| Compound | Symmetry | Functional | Remark | Result |
|---|---|---|---|---|
| GaNi4Sc | Cmmm | DFT (r2SCAN) | metallic, and in good metals electrons carry most of the heat | electronic thermal conductivity by Wiedemann Franz at 300 K 49 W/(m K); bulk over shear modulus 2.17; longitudinal sound speed 6.04 km/s; transverse sound speed 3.23 km/s; mean sound speed 3.60 km/s; Debye temperature 456 K; minimum lattice thermal conductivity 1.3 W/(m K) |
| GaRh2Th | P63/mmc | DFT (r2SCAN) | - | electrons per atom (filled shells, Ga 4s) 1.2; band centre from the Fermi level (filled shells, Ga 4s) -6.93 eV; electrons per atom (filled shells, Ga 4p) 2.0; band centre from the Fermi level (filled shells, Ga 4p) -3.14 eV |